Computed values

When the (11-20) surface plane of ordered Ba0.8Ca0.2Te (space group R-3m, #166) (slab thickness = 7.2 Å) is calculated with HSE06, the ionization potential is 4.1 eV. We ran r2SCAN+rVV10 on the (010) surface plane of MgPb3S3Se (space group Cm, #8) (slab thickness = 6.1 Å) and found that its ionization potential is 4.8 eV. When a sheet of Hf3Pt2Se10 (space group C2/m, #12) (1L) is calculated with vdW-DF-C09, the ionization potential is 5.5 eV. We ran r2SCAN+D4 on the (11-20) surface plane of GaB2P2Sb (space group P3m1, #156) (slab thickness = 3.6 Å) and found that its ionization potential is 5.5 eV. We ran PBEsol on the (100) surface plane of Cs2UO4 (cesium monouranate) (space group I4/mmm, #139) (slab thickness = 4.4 Å) and found that its ionization potential is 3.7 eV. We ran PBEsol on the (11-20) surface of Mg2Cd3Se3Te2 (space group R3m) (8.8 Å film) and found that its ionization potential is 5.6 eV. We ran r2SCAN on a (10-10) film of MgCd2S3 (approx. thickness: 10 Å, orientation: {211} (parent cubic basis), substitution: Zn for outermost Cd) and found that its ionization potential is 5.9 eV. When the (11-20) surface of Al5As2Sb3 (space group R3m) (8.4 Å film) is calculated with SOGGA, the ionization potential is 5.0 eV. When the (100) surface of MgHg2Zn2Te5 (space group Imm2) (8.9 Å film) is calculated with HISS, the ionization potential is 5.8 eV. We ran N12 on the (11-20) surface plane of ordered In0.25Al0.75Sb (space group R3m, #160) (slab thickness = 8.8 Å) and found that its ionization potential is 4.5 eV. We ran HSE06 on the (001) surface plane of wolframite-type nickel molybdate (slab thickness = 7.3 Å) (remark: not the ground state) and found that its ionization potential is 7.6 eV. When the (10-10) surface plane of K2HfH6 (space group P-62m, #189) (slab thickness = 10.9 Å) is calculated with TASK, the ionization potential is 3.8 eV. When the (001) surface plane of FeSbTe (space group P2_1/c, #14) (slab thickness = 17.6 Å) is calculated with PBEsol, the ionization potential is 4.7 eV. When the (11-20) surface plane of K2Na2HgAs2 (space group R-3m, #166) (slab thickness = 10.6 Å) is calculated with BLYP, the ionization potential is 2.4 eV. We ran HSE06 on the (110) surface plane of HgGeSb2 (space group I-42d, #122) (slab thickness = 4.5 Å) and found that its ionization potential is 5.1 eV. When the (001) surface plane of AlNbO4 (aluminium niobate) (space group P2/c, #13) (slab thickness = 7.3 Å) is calculated with r2SCAN, the ionization potential is 6.9 eV.